PBEsol gives a single Mo adatom on Ir(110) an energy change on exchange with a surface atom of -0.368 eV.

r2SCAN predicts that a single Al impurity atom in densified SiO2 glass (charge 0, mean over cells) (remark: the glass is a bond-switching model) has a Bader charge of Al (at the start of migration) of 2.12 e, a net spin moment (at the start of migration) of 1 μB, a distance from Al to its nearest atom (at the start of migration) of 1.71 Å and a strain energy of the glass (at the start of migration) of 9.95 eV.

dielectric-dependent range-separated hybrid r2SCAN gives N_S point defect in unsupported puckered 2D SnS (remark: such values missed their lab check) a transition level above valence band (+1/0) of 0.72 eV, a transition level below conduction band (+1/0) of 2.36 eV, a transition level relative to the vacuum level (+1/0) of -4.95 eV, a transition level above valence band (0/-1) of 1.18 eV, a transition level below conduction band (0/-1) of 1.91 eV and a transition level relative to the vacuum level (0/-1) of -4.50 eV.

r2SCAN+rVV10 predicts that one CO molecule in non-crystalline SiOCN with 11 atom % H (represented by Si40O40N18C10H14) (at one cell's lowest site, centred 3.15 Å from the nearest atom of the undisturbed glass, closest contact O to H 2.95 Å, at rest) (remark: the glass is a bond-switching model; for the intact gas, which may also react with the glass) has a harmonic wavenumber of the guest with the glass held still (highest mode) of 2180 cm-1, a harmonic wavenumber of the guest with the glass held still (2nd highest mode) of 120 cm-1, a harmonic wavenumber of the guest with the glass held still (3rd highest mode) of 100 cm-1, a harmonic wavenumber of the guest with the glass held still (4th highest mode) of 60 cm-1, a harmonic wavenumber of the guest with the glass held still (5th highest mode) of 40 cm-1 and a harmonic wavenumber of the guest with the glass held still (6th highest mode) of 40 cm-1.

r2SCAN with half a core hole predicts that an O atom (neighbours Zn at 1.92 Å (which has 4 O), Zn at 2.04 Å (4 O), Zn at 2.06 Å (5 O), In at 2.20 Å (5 O)) in amorphous InZnO_x (In/Zn = 1/3) (defect-free, quenched sample 3, 1 eV broadening, energy scale calibrated to ZnO's measured peak) (remark: not checked against measurements; a learned potential made the glass) has a peak cross-section of the O K-edge absorption (1st of 3 peaks) of 1.11 Mb, a peak cross-section of the O K-edge absorption (2nd of 3 peaks) of 0.59 Mb and a peak cross-section of the O K-edge absorption (3rd of 3 peaks) of 0.57 Mb.

optB88-vdW//r2SCAN+rVV10 predicts that the reaction Ru(chd)(CO)3 → Ru(chd)(CO)2* + CO* (Ru(chd)(CO)3 = tricarbonyl(1,3-cyclohexadiene)ruthenium) at a full inhibitor layer of aniline (bound by aniline → C6H6N* + ½ H2; 1.9 per nm²) on bare Ru(0001) (1.57 nm² cell) (remark: not checked against measurements; from a constrained structure, not a true saddle) has a transition-state energy (relative to the separated reactants) of -3.33 eV and a shift of the transition-state energy by the inhibitor (inhibited less uninhibited surface, each at its best site) of -0.10 eV.

LC-ωPBE-D3(BJ)/SMD//B3LYP-D4 predicts that hydrolysis of the Si–N bond in the SiBN cluster model Si(NH2)3-NHBH2 by H2O in aqueous solution (3 further explicit waters, in pure water, associative path) (remark: this method missed its lab check) has a Gibbs energy of the product complex relative to the separated reactants (25 °C) of -68.6 kJ/mol.

r2SCAN predicts that the Cu(fcc)/W(bcc, 7 ML)/Cu(fcc) stack in the (111)/(110)/(111) orientation (listed from the bottom up, matched at 9:7:9 surface cells, strained by up to 1.7%, each crystal's close-packed rows turned from the last one's by 7° then 7°, the two leads twinned) (remark: an idealized interface) has an interlayer spacing (between the lower Cu and the W) of 2.24 Å and a shortest Cu-W distance (between the lower Cu and the W) of 2.61 Å.

r2SCAN+rVV10 predicts that a missing O atom at the (100) 180° domain wall of ferroelectric orthorhombic ZrO2 (space group Pca2₁) (with the tetragonal pattern kept and the polar layers in register, charge 0, defect at (0.25, 0.75, 0.25) of the non-polar parent's cell, 3-fold O site, one defect per 51 Å² of wall, wall moving with oxygen staying in its cation tetrahedron) (remark: not checked against measurements; the wall slides freely from some places; the fixed cell favours places midway through a step; depends on the cell's width) has a highest overall climb for the wall to pass the defect (easier direction) of 0.353 eV and a highest overall climb for the wall to pass the defect (harder direction) of 0.368 eV.

a collision-limit estimate on PBE0-D3(BJ) predicts that the gas-phase reaction AlMe2(SiH3) → AlMe2 + SiH3 (remark: not checked against measurements) has a log10 of an upper bound on the high-pressure rate constant in s⁻¹ (200 °C) of -14.5, a log10 of an upper bound on the high-pressure rate constant in s⁻¹ (300 °C) of -9.0 and a log10 of an upper bound on the high-pressure rate constant in s⁻¹ (400 °C) of -5.2.

transition-state theory on optB88-vdW//r2SCAN+rVV10 predicts that the reaction HfCp(NMe2)3 → C11H22HfN3* + H* (by C-H scission; HfCp(NMe2)3 = (cyclopentadienyl)tris(dimethylamido)hafnium) at a full inhibitor layer of diethyl sulfide (bound by Et2S → C4H9S* + ½ H2; 2.7 per nm²) on clean Cu(111) surface (1.48 nm² cell, gas at 10 Pa) (remark: not checked against measurements; an unconfirmed saddle; with estimated vibrations) has a Arrhenius activation energy of the reaction from the adsorbed state (250 °C) of 1.27 eV, a log10 of the rate constant of the reaction from the adsorbed state in s⁻¹ (250 °C) of 0.5 and a log10 of the reaction probability per collision (250 °C) of -10.6.

r2SCAN+rVV10 gives a C atom (in C2H6ClSi; bonded to 3 H and Si; one of 2 alike) of reacted SiMe2Cl2 (split into C2H6ClSi (on Al and Ni) and Cl (on Al and Ni)) on clean (110)-oriented NiAl surface (coverage 1.08 per nm²) (remark: other products may be lower) a bond length C-H of 1.09 Å, a bond length C-Si of 1.88 Å and a height above the adsorbate-free surface's top heavy atom of 3.2 Å.

optB88-vdW//rev-vdW-DF2 gives adsorbed CHCHCHCCH on Al-terminated θ-CuAl2(001) (remark: the same calculation in rev-vdW-DF2 missed its lab check) a formation energy (against CH4(g) and H2(g)) of 5.22 eV.

HSE06-D3(BJ)//r2SCAN+rVV10 gives the reaction Ge2H6(g) + Cl* → GeH3* + GeH3Cl(g) (exchange with a surface group; the two bonds swap partners) at a surface Si atom that is rebonded to a step on Cl-terminated Si(001)-(2×1) stepped surface whose SB step edges are rebonded (4.73 nm² cell) (remark: not checked against measurements; other bonds change too; the product isn't quite the equation's) a reverse barrier (from the adsorbed products) of 0.78 eV.

PBEsol gives W at the Σ7 (321)[-111] STGB of bcc Mo (one solute atom per 0.93 nm²) (remark: only its sign in r2SCAN was checked against measurements) a Rice-Wang change in the work of separation per solute atom (negative if embrittling) (solute at its most stable site on either fracture surface) of -0.02 eV.

rev-vdW-DF2 gives the band of the O-H stretch of hydrogen-bonded OH bonded to two Al (one mode per cell) at the reacting site after the step O-HfCl3* + H2O → O-HfCl2(OH)* + HCl (earlier: HfCl4 binds at O-H and loses Cl as HCl) on OH-terminated α-Al2O3(0001) with 15.3 bridging OH nm⁻² (1.4 nm² cell) (remark: not checked against measurements; the product may have lower forms) an infrared intensity (per cell, field normal to the surface) of 83 km/mol.

transition-state theory on r2SCAN+rVV10 predicts that the reaction [C6H3N3]H* + RuO4 → [C6H3N3]ORuO2(OH)* at a full inhibitor layer of benzotriazole (bound by benzotriazole → C6H4N3* + ½ H2; 5.0 per nm²) on clean TiN (100) facet (1.78 nm² cell, gas at 10 Pa) (remark: not checked against measurements; from a constrained structure, not a true saddle; the true top may be higher; with estimated vibrations) has a log10 of the reverse rate constant in s⁻¹ (250 °C) of -2.5 and a log10 of the reaction probability per collision (250 °C) of -4.4.

transition-state theory with Eckart tunneling on PW6B95-D3(BJ)//ωB97X-D3(BJ) gives gas-phase silyl group transfer between NbF5 and Si2Cl6 producing Nb(SiCl3)F4 and SiCl3F (remark: not checked against measurements) a log10 of the rate constant in cm³ molecule⁻¹ s⁻¹ (100 °C, high-pressure limit) of -31.4, a log10 of the rate constant in cm³ molecule⁻¹ s⁻¹ (200 °C, high-pressure limit) of -28.0, a log10 of the rate constant in cm³ molecule⁻¹ s⁻¹ (300 °C, high-pressure limit) of -25.7 and a log10 of the rate constant in cm³ molecule⁻¹ s⁻¹ (400 °C, high-pressure limit) of -24.1.

r2SCAN-D4//ωB97X-D3(BJ) gives the gas-phase dissociative electron attachment e⁻ + ScCl2(OiPr) → ScCl2 + OiPr⁻ (remark: not checked against measurements) a thermochemical threshold energy at 0 K of 3.41 eV.

r2SCAN predicts that a Ru-vacancy complex (Vac_Au–Ru_Au) in face-centered cubic Au (in the lowest form on its migration path) (remark: a rival form or path lies close; the same calculation in PBEsol missed its lab check) has a relaxation volume of -10.3 Å³.

LAK + defect scattering theory gives P replacing Si (P_Si) in TaSi2 (P6222, no. 180) (remark: not checked against measurements) a residual resistivity in the dilute limit (averaged over directions) of 4.44 μΩ cm per at.%.

ωB97M-V//ωB97X-D3(BJ) gives gas-phase silyl group transfer between TaCl5 and SiH2Cl2 producing Ta(SiHCl2)Cl4 and HCl (remark: not checked against measurements) a reaction enthalpy at 298 K of 112.4 kJ/mol, a Gibbs energy of reaction at 100 °C and 1 bar of 116.6 kJ/mol, a Gibbs energy of reaction at 200 °C and 1 bar of 117.9 kJ/mol, a Gibbs energy of reaction at 300 °C and 1 bar of 119.1 kJ/mol and a Gibbs energy of reaction at 400 °C and 1 bar of 120.3 kJ/mol.

RPBE//rev-vdW-DF2 predicts that an adlayer of atomic F on Si-terminated TiSi(210) (axes b < c < a) (0.97 nm² cell) (remark: not checked against measurements; the surface itself rearranges; at best metastable in rev-vdW-DF2; may be far too high, as forms that rebuild the surface were set aside) has a mean formation energy per adsorbate (18.5 per nm², against F2(g)) of -3.12 eV.

HSE06 on r2SCAN+rVV10 geometries gives (Zn, Si)-codoped w-GaN with Zn on 8.33% and Si on 8.33% of cation sites (stress-free, one quasi-random Ga40Zn4Si4N48 cell, uniform polarization reversal through the layered hexagonal structure) a computed band gap (at the transition state) of 2.74 eV.